DFT results

r²SCAN+rVV10 gives a ferroelectric o-phase (Pca21) ZrO<sub>2</sub> (001) layer between two grounded Mo (110) contacts (8 cation planes thick, bcc Mo strained to fit the film, abrupt single-domain model, polarization counted from cubic fluorite, at the interface that the polarization points toward) (remark: not checked against measurements; the film reconstructed here) an interfacial O–Mo contact density (O in the film, Mo in the electrode) of 12.5 per nm², a min. contact length (film O to electrode Mo) of 2.09 Å, a mean separation of film O and electrode Mo atoms in contact across the interface of 2.19 Å, an interfacial Zr–Mo contact density (Zr in the film, Mo in the electrode) of 27.5 per nm², a min. contact length (film Zr to electrode Mo) of 2.79 Å and a mean separation of film Zr and electrode Mo atoms in contact across the interface of 3.22 Å.
DFT (PBEsol) predicts that Cl substituting for W at the tetragonal WSi<sub>2</sub>(110)/N-terminated TiN(111) coincidence interface (one solute atom per 0.71 nm², matched at 4:9 surface cells, rotated by 0.2°, TiN strained by 1.2% and 0.4%) (remark: the same calculation in r2SCAN missed its lab check; an idealized interface, with no sites tried inside the TiN) has a solute-induced change in the work of separation per solute atom in the Rice-Wang model, solute on the WSi<sub>2</sub> side after fracture (negative = embrittling) of -6.07 eV.
PBEsol on r²SCAN geometries gives Ni diffusion via vacancies in titanium trialuminide (TiAl<sub>3</sub>) (I4/mmm) (on Al's site, paired with a vacancy of Al) (remark: not checked against measurements; the host rearranges differently round the pair and the lone vacancy) a vacancy–solute binding energy, positive for attraction of 0.34 eV.
r²SCAN with semicore states predicts that an O atom (bonded to 2 In, 1 Ga and 1 Zn at 1.90 to 2.26 Å) in a-In–Ga–Zn–O with cation ratio In:Ga:Zn = 2:1:2 (defect-free, quenched sample 4) (remark: such values missed their lab check; a learned potential made the glass) has a nuclear quadrupole coupling constant C_Q of ¹⁷O of 0.90 MHz.
DFT (PBEsol) gives TiO<sub>2</sub> in the rutile structure ((111) film strained 25% of the way to the lattice of WO2, space group C2/c, the ideal rutile cell's axes a ≤ b) (remark: the same calculation in PBEsol on the r2SCAN+rVV10 structure missed its lab check) an aa component of the electronic dielectric tensor of 7.01, an electronic dielectric constant ε<sub>∞</sub> along b of 7.01 and an ε<sub>∞</sub> along c of 8.66.
HSE06 hybrid DFT gives F migration by the vacancy mechanism in monoclinic ZrO2 (P21/c) (path: the lowest for long-range travel within one plane, on O's site, paired with a vacancy of O, charge +3) (remark: the pair may not be bound; a rival form or path lies close; not checked against measurements) an activation volume for migration (positive when the barrier increases with pressure) of -2.2 Å³, a slope of migration energy vs. tensile biaxial strain in the (001) plane of 4 meV/% and a strain derivative of the migration barrier for uniaxial stress along [100] (tensile strain positive) of 10 meV/%.
PBEsol with a finer k-mesh on r²SCAN+rVV10 geometries gives a shorted capacitor of polar (Pca21) Hf0.5Zr0.5O2 (001) between W(110) electrodes (8 cation planes thick, ordered alloy, bcc W strained to fit the film, abrupt single-domain model, polarization counted from cubic fluorite, with Al in place of all the outermost cations and 1/2 O removed for each outermost cation at its top interface) (remark: not checked against measurements) an E<sub>up</sub> − E<sub>down</sub> per unit area of -0.40 J/m2.
LAK on r²SCAN geometries predicts that a Ga atom (bonded to 4 O at 1.83 to 1.87 Å) (the 2nd highest in coupling of 3 such) in Ga<sub>2</sub>O<sub>3</sub> in the amorphous state (defect-free, quenched sample 1) (remark: such values missed their lab check; a learned potential made the glass) has a C_Q(⁷¹Ga) of -13.7 MHz.
ωB97M-V/SMD//B3LYP-D4 with no outer waters gives [Co(C<sub>6</sub>H<sub>5</sub>O<sub>3</sub>)(H<sub>2</sub>O)<sub>4</sub>]⁺(aq) (octahedral, quartet, ligand bound by 1 carbonyl O and 1 phenolic O; ligand, in any protonation state: maltolate) a HOMO level of -8.165 eV, an orbital energy of the possibly diffuse LUMO of 0.479 eV, a continuum solvation energy of -323.2 kJ/mol and a dipole moment about the center of mass of 13.02 D.
r2SCAN meta-GGA gives a Zn atom (bonded to 6 O at 1.87 to 2.37 Å) in amorphous InGaZnO4 of low density (5.53 g/cm³) (defect-free, quenched sample 5) (remark: such values missed their lab check; a learned potential made the glass) a C_Q(⁶⁷Zn) of -37.5 MHz and an EFG asymmetry parameter η of 0.47.
DD-RSH-CAM gives Cl on N's site in ScAl7N8 (Cm) (an ordered alloy, on the 2a site with 4 Al neighbours at a mean 1.94 Å) a shortest Cl–Al bond length, q = +2 of 2.34 Å, a displacement of Cl from the lattice site in charge state +2 of 0.07 Å, a shortest Cl–Al bond length, q = 0 of 2.20 Å, a displacement of Cl from the lattice site in charge state 0 of 0.72 Å, a shortest Cl–Al bond length, q = -1 of 2.15 Å and a displacement of Cl from the lattice site in charge state -1 of 0.81 Å.
r²SCAN+rVV10 gives a rutile cell of 8 TiO<sub>2</sub> formula units with substitution of 2 Sc for Ti and 2 Cl for O (lowest arrangement found, stress-free, space group Imma) (remark: not checked against measurements) an effective number of neighbours coordinating scandium of 5.5, a maximum deviation of scandium from its ideal crystallographic position of 0.00 Å, a maximum deviation of oxygen from its ideal crystallographic position of 0.24 Å and a maximum deviation of chlorine from its ideal crystallographic position of 0.16 Å.